When AgSnSe2 (Fm-3m) is measured, the formation enthalpy is -124.9 kJ/mol (298 K, saturated solid solution based on AgSnSe2, extrapolated from 210-310 C, galvanic cell EMF). r²SCAN predicts that rhombohedral silver tin diselenide (R-3m, #166) has a formation energy of -0.34 eV per atom.
r2SCAN+rVV10 gives triclinic thallium copper bromide (TlCu2Br8) (P-1, #2) a formation energy of -0.38 eV per atom.
r2SCAN+rVV10 predicts that rhombohedral rubidium dysprosium sulfide (RbDyS2) (R-3m, #166) has a formation energy of -2.18 eV per atom.
r2SCAN+rVV10 gives Sr2CaLaS4 (P2/m) a formation energy of -2.44 eV per atom.
r2SCAN+rVV10 predicts that monoclinic potassium scandium chromium selenide (K3Sc2CrSe6) (C2/m, #12) has a formation energy of -1.62 eV per atom.
r2SCAN+rVV10 gives C17H11Cl3N2O3 (P-1) a formation energy of -0.19 eV per atom.
r²SCAN gives cubic Pd-Pt-Al compound PdPtAl2 (Fm-3m, #225) a formation energy of -0.97 eV per atom.
r²SCAN gives tetragonal Hf-Rh-Zn compound Hf4RhZn3 (P4/mmm, #123) a formation energy of -0.39 eV per atom.
r²SCAN gives orthorhombic La-Ir-In compound La3IrIn (Cmmm, #65) a formation energy of -0.67 eV per atom.
r²SCAN predicts that Sr2Ni9Ga (Cmmm) has a formation energy of -0.07 eV per atom.
r²SCAN gives tetragonal barium platinum germanide (BaPt4Ge4) (I4/m, #87) a formation energy of -0.66 eV per atom.
r2SCAN+rVV10 predicts that tetragonal Tl2CdGeS4 (I-42m, #121) has a formation energy of -0.57 eV per atom.
r²SCAN predicts that hexagonal Rh-Ga-Al compound RhGa2Al6 (P-62m, #189) has a formation energy of -0.26 eV per atom.
r²SCAN predicts that tetragonal titanium platinum indium antimonide (Ti2Pt2InSb) (I-42d, #122) has a formation energy of -0.89 eV per atom.
r2SCAN+rVV10 predicts that tetragonal Rb3GeCl7 (P4/mbm, #127) has a formation energy of -1.77 eV per atom.
r2SCAN+rVV10 predicts that monoclinic LiBrF6 (C2/m, #12) has a formation energy of -1.52 eV per atom.